| crystal | method | remark | Cahill-Pohl minimum thermal conductivity at 300 K [W/(m K)] | Cahill-Pohl minimum thermal conductivity at high temperature [W/(m K)] | longitudinal speed of sound [km/s] | transverse speed of sound [km/s] |
|---|---|---|---|---|---|---|
| a-Sb<sub>18</sub>Te<sub>52</sub>Se<sub>30</sub> | r2SCAN+rVV10 | a learned potential made the glass; its conductivities tend to be high | 0.24 | 0.24 | 2.20 | 1.16 |
| amorphous 77.8SiO<sub>2</sub>-7.2La<sub>2</sub>O<sub>3</sub>-11.1ZrO<sub>2</sub>-3.9P<sub>2</sub>O<sub>5</sub> (mol%) | r2SCAN+rVV10 | a learned potential made the glass | 0.88 | 0.97 | 4.80 | 2.78 |